Computed values

α-cristobalite SiO2(101) with 4.9 single silanols per nm², reaction O-H* + Ti(OMe)4 → O-Ti(OMe)3* + MeOH (first ligand exchange), 1.63 nm² cell / r2SCAN+rVV10 / E$_{HOMO}$ − E$_{vac}$ of the slab after the reaction step with any gaseous product removed -6.86 eV / E$_{LUMO}$ − E$_{vac}$ of the slab after reaction, with any gaseous byproduct removed -2.33 eV / shift in the cell's dipole toward the vacuum after the step and purge of any gaseous product, referenced to the pre-step surface 0.31 e Å